{"formula": "bischofite (MgCl2·6H2O)", "xc": "r²SCAN + spin-orbit coupling", "SOC-induced valence-band spin splitting [meV]": 0.00, "valence-band linear Rashba/Dresselhaus spin-splitting coefficient [eV Å]": 0.00, "energy separation of the spin-split conduction bands [meV]": 0.00, "k-linear conduction-band spin-splitting coefficient [eV Å]": 0.00}
{"formula": "BiAgY2O6", "sg": "#146", "xc": "r²SCAN + spin-orbit coupling", "SOC-induced valence-band spin splitting [meV]": 26, "valence-band linear Rashba/Dresselhaus spin-splitting coefficient [eV Å]": 0.12, "energy separation of the spin-split conduction bands [meV]": 0.00}
{"formula": "C8H9NO3", "sg": "#2", "xc": "r²SCAN + spin-orbit coupling", "SOC-induced valence-band spin splitting [meV]": 0.00, "valence-band linear Rashba/Dresselhaus spin-splitting coefficient [eV Å]": 0.00, "energy separation of the spin-split conduction bands [meV]": 0.00, "k-linear conduction-band spin-splitting coefficient [eV Å]": 0.00}
{"formula": "HeAs2O3", "sg": "#227", "xc": "r²SCAN + spin-orbit coupling", "SOC-induced valence-band spin splitting [meV]": 0.00, "valence-band linear Rashba/Dresselhaus spin-splitting coefficient [eV Å]": 0.00, "energy separation of the spin-split conduction bands [meV]": 0.00, "k-linear conduction-band spin-splitting coefficient [eV Å]": 0.00}